Computed values

compound  system  functional  remark  ΔE$_{B}$(Ti 2p3/2) relative to the substrate line [eV]
hydroxylated (001) surface of anatase TiO$_{2}$ with 4.7 terminal OH groups per nm²  Ti atom (in Cl3Ti; bonded to 3 Cl, and to 2 O of the surface) of the adsorbed product of the step O-H* + TiCl4 → O-TiCl3* + HCl, surface coverage 0.78 nm⁻²  HSE06 ΔSCF on r²SCAN+rVV10 geometries  its lab check passed, but had no case like this; the real surface's full reconstruction is left out; the product may have lower forms; less sure for a transition metal in a compound  -0.65